Q: What does WC give for LiS (Fm-3m)?
A: The average DOS within approximately ±0.2 eV of the Fermi level is 0.917 states/eV per atom and the average electron speed at the Fermi level is 4.375 10⁵ m/s.

Q: What does LDA give for CuRuMg<sub>2</sub> (P4/mmm) (+3% equibiaxial strain in (110))?
A: The average DOS within approximately ±0.2 eV of the Fermi level is 0.456 states/eV per atom, the average electron speed at the Fermi level is 4.406 10⁵ m/s, the energy relative to the unstrained structure is 14.21 meV atom⁻¹ and the mean in-plane normal stress in the tension-positive convention is 5.574 GPa.

Task: estimate the HSE result for Ru<sub>2</sub>ZrN (P4/nmm).
Answer: average DOS within approximately ±0.2 eV of the Fermi level 0.390 states/eV per atom, degree of spin polarisation around E<sub>F</sub> -32.50 % and maximum site-projected spin moment 0.972 Bohr magnetons

Q: What does GGA-PBEsol give for Mo<sub>3</sub>Ti<sub>4</sub> (I4/mmm) (cell parameters taken from V<sub>4</sub>Mo<sub>3</sub>)?
A: The average DOS within approximately ±0.2 eV of the Fermi level is 1.362 states/eV per atom.

Q: What does mBEEF give for Zn<sub>2</sub>GePbAs<sub>4</sub> (I-42m)?
A: The average DOS within approximately ±0.2 eV of the Fermi level is 0.053 states/eV per atom.

Task: estimate the r²SCAN result for MnCdOS (P4/nmm) (remark: not the ground state).
Answer: average DOS within approximately ±0.2 eV of the Fermi level 0.237 states/eV per atom, degree of spin polarisation around E<sub>F</sub> 54.38 % and maximum site-projected spin moment 4.242 Bohr magnetons

Task: estimate the TM result for Ga<sub>3</sub>InCo<sub>2</sub>Y<sub>4</sub> (Cm) (uniaxial strain ∥ [010]: -1.5%).
Answer: average DOS within approximately ±0.2 eV of the Fermi level 0.809 states/eV per atom

Q: What does rVV10 give for CoIr4Zn (P4/mmm) (on the lattice of CoPt4Zn)?
A: The average DOS within approximately ±0.2 eV of the Fermi level is 1.135 states/eV per atom, the degree of spin polarisation around E<sub>F</sub> is -0.72 %, the maximum site-projected spin moment is 1.494 Bohr magnetons and the orbital contribution to the magnetic moment of the most magnetic element is 0.102 Bohr magnetons.

Task: estimate the GGA-PBEsol result for RhAlCu2 (Pmm2).
Answer: average DOS within approximately ±0.2 eV of the Fermi level 0.408 states/eV per atom

Q: What does vdW-DF-C09 give for Sn<sub>2</sub>AuPdLa (P4/nmm) (uniaxial strain ∥ [110]: +0.75%)?
A: The average DOS within approximately ±0.2 eV of the Fermi level is 0.407 states/eV per atom, the energy relative to the unstrained structure is 0.306 meV atom⁻¹ and the tension-positive uniaxial stress is 0.531 GPa.

Q: What does HSE give for CdMn<sub>3</sub>Ge<sub>2</sub> (P6/mmm)?
A: The average DOS within approximately ±0.2 eV of the Fermi level is 0.358 states/eV per atom, the degree of spin polarisation around E<sub>F</sub> is -50.31 % and the maximum site-projected spin moment is 3.529 Bohr magnetons.

Task: estimate the PBEsol+SOC result for AuV (P4/mmm) (+3% [001] uniaxial strain, lateral dimensions fixed).
Answer: average DOS within approximately ±0.2 eV of the Fermi level 1.266 states/eV per atom and average electron speed at the Fermi level 3.293 10⁵ m/s

Q: What does mBEEF give for CuZrP2 (P4/nmm) (at 1.5 GPa)?
A: The average DOS within approximately ±0.2 eV of the Fermi level is 0.305 states/eV per atom.

Q: What does GGA-PBEsol give for InSb (P6<sub>3</sub>/mmc)?
A: The average DOS within approximately ±0.2 eV of the Fermi level is 0.541 states/eV per atom and the average electron speed at the Fermi level is 8.023 10⁵ m/s.

Q: What does rSCAN give for rock-salt VN?
A: The average DOS within approximately ±0.2 eV of the Fermi level is 0.806 states/eV per atom and the average electron speed at the Fermi level is 4.472 10⁵ m/s.

Q: What does HSE give for Pb<sub>5</sub>Pt<sub>2</sub> (R-3m)?
A: The average DOS within approximately ±0.2 eV of the Fermi level is 0.482 states/eV per atom.

Task: estimate the PBEsol+SOC result for HfPtTe4 (P2/m) (on the lattice of TiPtTe4).
Answer: average DOS within approximately ±0.2 eV of the Fermi level 0.493 states/eV per atom

Q: What does SG4 give for Al<sub>4</sub>CoPt<sub>2</sub>Ir (Cmmm)?
A: The average DOS within approximately ±0.2 eV of the Fermi level is 0.291 states/eV per atom.

Task: estimate the LDA result for GaRuCr (P3m1) (remark: doubtful).
Answer: average DOS within approximately ±0.2 eV of the Fermi level 1.008 states/eV per atom, degree of spin polarisation around E<sub>F</sub> -49.87 % and maximum site-projected spin moment 2.201 Bohr magnetons

Q: What does LAK give for MoTiN<sub>2</sub> (P6<sub>3</sub>/mmc)?
A: The average DOS within approximately ±0.2 eV of the Fermi level is 0.421 states/eV per atom.

Q: What does LDA (VWN) give for PbSi<sub>2</sub>C<sub>2</sub> (R3m)?
A: The average DOS within approximately ±0.2 eV of the Fermi level is 0.205 states/eV per atom.

Task: estimate the LDA result for ZrNi7 (P-6m2) (on the lattice of NbNi7).
Answer: average DOS within approximately ±0.2 eV of the Fermi level 1.580 states/eV per atom, degree of spin polarisation around E<sub>F</sub> -31.84 % and maximum site-projected spin moment 0.223 Bohr magnetons

Task: estimate the GGA-PBEsol result for Al<sub>2</sub>Ag<sub>5</sub>Ca<sub>2</sub> (P4/mmm) (remark: doubtful).
Answer: average DOS within approximately ±0.2 eV of the Fermi level 0.462 states/eV per atom

Task: estimate the GGA-PBEsol result for Pd<sub>5</sub>Cu (R32).
Answer: average DOS within approximately ±0.2 eV of the Fermi level 1.873 states/eV per atom